CoCu$_{3}$Al intermetallic (I4mm, #107) / WC / DOS within ~0.2 eV of E$_{F}$: 0.753 states/eV per atom / spin polarisation near the Fermi level: -55.37 % / maximum atom-resolved spin moment: 1.289 μ_B
Co$_{4}$Al$_{3}$Si (cobalt aluminum silicide) (P4/mmm, #123) / optPBE-vdW / total magnetic moment per atom: 0.2 Bohr magnetons per atom